Computed values

With r2SCAN+rVV10, we obtain for YDyGeCl2 (space group P3m1) a nearest neighbours (Dy–Cl) of 2.81 Å, a nearest neighbours (Y–Cl) of 2.81 Å and a nearest neighbours (Dy–Ge) of 2.84 Å.
With r²SCAN, we obtain for Tl2CuAsO4 (space group P21/c) a nearest neighbours (As–O) of 1.69 Å, a nearest neighbours (Cu–O) of 1.86 Å and a nearest neighbours (Tl–O) of 2.54 Å.